First-principles data

formula & symmetry & theory & largest local spin magnetic moment μ$_{spin}$ [μB] \\
\hline
MnFe$_3$CoPd$_2$Ni & C2/m & HISS & 4.201 \\